Simulation summary

With r2SCAN+rVV10, we obtain for LiGaS₂ [P-4m2] (face: (0 0 1)) a share of the equilibrium shape on {001} of 8 %.